DFT results

According to r²SCAN, In2Te3 in Imm2 has an electronic permittivity of 8.72.